First-principles data

The (101) surface of Fe8Ga (I4/mmm) was studied in r2SCAN, where its electron work function equals 4.04 eV.
Nb6O (13-1) (C2/m) was studied in PBEsol, where its electron work function equals 4.49 eV.
Ta2WC3 (102) (Pnma) was studied in r2SCAN, where its electron work function equals 4.32 eV.
The (010) surface of Y3Ge8 (Immm) was studied in r2SCAN, where its electron work function equals 3.98 eV.
ScV2C2 (20-25) (R-3m) was studied in r2SCAN, where its electron work function equals 3.52 eV.
HfZn (211) (Pm-3m) was studied in r2SCAN, where its electron work function equals 3.89 eV.
Within PBEsol, the (211) surface of Ti6InGa (Pm-3) is found to have an electron work function of 3.93 eV.
ZnTi2O4 (11-20) (R3m) was studied in r2SCAN, where its electron work function equals 3.80 eV.
Within r2SCAN+rVV10, Rh5Bi8 (103) (C2/m) is found to have an electron work function of 4.14 eV.
The (10-1) surface of Eu4ZrN4 (C2/c) was studied in r2SCAN, where its electron work function equals 2.29 eV.
ZrMnFe (013) (Imma) was studied in r2SCAN, where its electron work function equals 3.87 eV.
Within r2SCAN, Hf2Nb3Sn2C4 (0001) (P-3m1) is found to have an electron work function of 5.11 eV.
The (10-1) surface of RuSi2 (C2/m) was studied in r2SCAN, where its electron work function equals 4.72 eV.
The (111) surface of V6GeSi (Pm-3) was studied in r2SCAN, where its electron work function equals 3.96 eV.
Within r2SCAN, MgAu2Ga (11-20) (P6_3/mmc) is found to have an electron work function of 4.58 eV.
Sc2Nb2N5H (103) (C2) was studied in r2SCAN, where its electron work function equals 3.09 eV.
Within r2SCAN, Fe2GeAs (110) (P2_1/c) is found to have an electron work function of 4.76 eV.
MgNi2Si2 (103) (I4/mmm) (NM calculation) was studied in r2SCAN, where its electron work function equals 4.45 eV.
Within r2SCAN, Sc5Os4Ga (100) (Cmmm) is found to have an electron work function of 4.05 eV.
The (001) surface of Ni3Ta7O20 (P-1) was studied in r2SCAN, where its electron work function equals 4.02 eV.
Within r2SCAN+D4, the (001) surface of LaC9 (R-3m) is found to have an electron work function of 3.72 eV.
kagome Fe3Sn2 (10-11) was studied in r2SCAN, where its electron work function equals 4.58 eV.
CoIr2 (20-21) (P6_3/mmc) was studied in LDA, where its electron work function equals 5.59 eV.
BaPdPt2 (10-14) (R-3m) was studied in PBEsol, where its electron work function equals 3.08 eV.
TaMnRu2 (331) (Fm-3m) was studied in r2SCAN, where its electron work function equals 4.30 eV.
The (110) surface of MgNiPdIn (F-43m) (no spin) was studied in r2SCAN, where its electron work function equals 4.33 eV.
Ni2Pd4Cu3In3 (001) (P-1) (NM calculation) was studied in r2SCAN, where its electron work function equals 4.67 eV.
CuAgAu2 (101) (P4/mmm) was studied in r2SCAN, where its electron work function equals 4.70 eV.
Pt5Ga3 (211) (Pmma) was studied in r2SCAN, where its electron work function equals 4.91 eV.
YSi3 (0001) (P-6m2) was studied in r2SCAN+rVV10, where its electron work function equals 4.59 eV.
Within r2SCAN+rVV10, BaIr2Al2 (001) (P4/nmm) is found to have an electron work function of 2.20 eV.
Within r2SCAN, the (041) surface of YNi4Ru (Cmmm) is found to have an electron work function of 3.94 eV.